rev-vdW-DF2//r²SCAN+rVV10 run on Si(100)-(2×1) passivated with one Cl per dimer atom (two per dimer), etch step (*Ge)(*Si)SiCl2 + Cl(g) → (*Si)SiCl3 + *Ge• (Cl• breaking the Si-Ge back bond, from the Si side; once the site has reacted with 1 Cl2; Ge in place of one of the site's Si neighbours), 1.18 nm² supercell (remark: not checked against measurements; includes the strain of a crowded layer; without the halogen atom's spin-orbit coupling) finished: E_ads before reaction (negative = bound) = -0.56 eV, ΔE from the separated reactants to the product = -2.49 eV
ωB97M-V//r²SCAN+rVV10 with a CCSD(T) cluster correction run on (101) surface of α-cristobalite SiO2 bearing 2.4 trimethylsiloxy and 2.4 OH groups per nm², etch step (*O)Si(CH3)3 + H2O(g) → (*O)Si(CH3)2(OH) + CH4(g) (H2O replacing CH3), 1.63 nm² supercell (remark: not checked against measurements) finished: E_ads before reaction (negative = bound) = -0.76 eV, ΔE_rxn (separated reactants → separated products) = -1.59 eV, ΔE from separated reactants to adsorbed products, prior to desorption = -1.56 eV
ωB97M-V//r²SCAN+rVV10 with a CCSD(T) cluster correction run on Ge(111):H, reaction Si3H8(g) + H* → SiH3* + Si2H6(g) (exchange with a surface group; the two bonds swap partners) at a surface Ge atom, 1.25 nm² supercell (remark: not checked against measurements) finished: E_ads before reaction (negative = bound) = -0.40 eV, ΔE_rxn from the separated reactants to the separated products = -0.41 eV, energy of the adsorbed products relative to the separated reactants, before desorption = -0.70 eV, E_des of the gaseous product = 0.30 eV